DFT results

At the optB88-vdW level, NiPtIr2 (P4/mmm) (remark: doubtful: it includes the strain energy of another functional's geometry) shows an energy of formation of 0.08 eV/atom.